Compound & Space group & Case & Method & Heat of formation [eV/atom] \\
\hline
thallium tantalum telluride (Tl3TaTe4) & Pnma & - & r2SCAN+rVV10 & -0.33 \\
Co2Cr3O12 & Ia-3d & no spin & DFT (r2SCAN) & -1.53 \\
MoOsIrPt & P2/m & - & DFT-LDA & -0.16 \\
silver palladium fluoride (Ag17PdF9) & P3m1 & - & DFT (r2SCAN) & -0.83 \\